Computed values

DFT-PBE run on CoTi (Pm-3m, No. 221) (remark: not the ground state) finished: D(E) averaged from about 0.2 eV below to about 0.2 eV above EF = 0.865 states/eV per atom, ⟨vF⟩ = 3.464 10⁵ m/s, maximum local spin moment = 0.953 μB
DFT-r2SCAN run on CdGeSTe (R3m) finished: ΔHf = -0.28 eV/atom
DFT-PBE run on GeSSe, sheet, same cell size and shape as TiSSe finished: theoretical band gap = 0.00 eV
DFT-r2SCAN run on PbSn (R-3m), started as CuPt type (remark: doubtful) finished: ⟨vF⟩ = 13.59 10⁵ m/s, ΔE relative to P4/mmm = -27.44 meV per atom
DFT-r2SCAN run on SnCoNa2O4 (C2/m, No. 12), biaxial ε∥ = -1%, (001) plane finished: maximum local spin moment = 2.559 μB, energy difference ΔE with respect to the unstrained lattice = 1.687 meV per atom, average in-plane stress (tensile positive) = -2.397 GPa
DFT-r2SCAN run on Zr2VF11 (Ibam, No. 72) finished: maximum local spin moment = 1.850 μB
DFT-PBEsol run on NiIrTa (Pnma, No. 62) finished: D(E) averaged from about 0.4 eV below to about 0.4 eV above EF = 0.774 states/eV per atom, modulus of rigidity (Hill average) = 66.69 GPa, Young's modulus E in the Hill approximation = 184.8 GPa
DFT (LDA) run on ScN (P63/mmc, No. 194), initially NiAs-type (remark: doubtful: it includes the strain energy of another functional's geometry) finished: energy difference ΔE vs. the rock salt (B1) structure = 360.1 meV per atom
DFT (LDA) run on B1 HfN finished: D(E) averaged from about 0.2 eV below to about 0.2 eV above EF = 0.295 states/eV per atom, ⟨vF⟩ = 11.17 10⁵ m/s
DFT-HSE06 run on VPbO3 (P4mm, No. 99), FM finished: maximum local spin moment = 0.995 μB
PET-MAD-S 1.6+D3(BJ) (machine-learned potential) run on InB2AlP4 (Amm2, No. 38) finished: volume = 16.5 A^3/atom
DFT (LDA) run on HfBr2, sheet finished: electron affinity (EA) = 3.60 eV
DFT-HSE06 run on SnGeSi6 (Pm, No. 6), -0.75% strain applied along the [010] axis (remark: doubtful: the step to a band edge, which was taken from another method's bands, may not hold here) finished: theoretical smallest direct gap = 0.839 eV
DFT-PBEsol run on Pb5S4Se (I-4m2) finished: ΔHf = -0.29 eV/atom
DFT-PBEsol run on GdB6 (Pm-3m, No. 221) finished: lattice constant a = 4.089 angstrom, D_calc = 5.394 g/cm3, mean distance to the closest neighbouring atom = 1.823 angstrom [lab value: a = 4.13 Å (CaB6 type (D21)), density 5.26 g/cm³ (cubic)]
DFT (LDA) run on In4PAsSb2 (Aem2, No. 39) finished: ΔHf = -0.13 eV/atom
GW (G0W0 from PBE) run on AlInSb2 (P-4m2, No. 115), ε_biax = -2.25% in the (001) plane, all other strains zero finished: theoretical band gap = 1.13 eV
DFT-PBE run on Ti2SiGe3 (P3m1, No. 156) finished: volume = 24.1 A^3/atom
optB88-vdW run on WSnS2Se2 (Cm) finished: D(E) averaged from about 0.2 eV below to about 0.2 eV above EF = 0.287 states/eV per atom
PET-OMat-S (machine-learned potential) run on Pb2SSe (R-3m, No. 166) (remark: doubtful: it includes the strain energy of another functional's geometry) finished: ΔHf = -0.55 eV/atom
DFT-PBE run on antiperovskite SnCa3O (Pm-3m, No. 221), ε_biax = +1.5% in the (001) plane, all other strains zero finished: energy difference ΔE with respect to the unstrained lattice = 3.948 meV per atom, average in-plane stress (tensile positive) = 1.840 GPa
DFT-PBEsol run on Al2RbCsBrCl5 (Imm2, No. 44) finished: volume = 28.3 A^3/atom
HSE06@PBE run on Al2GaAs3 (Cm, No. 8), 44% unlike-species pairs, Cm ordering finished: theoretical band gap = 1.95 eV
DFT-PBEsol run on ZrAl3-type TlPd3 (I4/mmm, No. 139), ε_biax = +1.5% in the (110) plane, all other strains zero (remark: doubtful) finished: D(E) averaged from about 0.2 eV below to about 0.2 eV above EF = 0.366 states/eV per atom